β-ZrF4(100) slab, reaction Zr* + 4 F* + 2 HCl(g) → Zr vacancy + ZrF2Cl2(g) + 2 HF(g) at a top Zr atom (originally bonded to 6 F), A = 1.54 nm² per surface cell | rev-vdW-DF2//r2SCAN+rVV10 (remark: r2SCAN+rVV10 missed its lab check on which materials etch) | overall reaction energy, normalized per atom removed 3.02 eV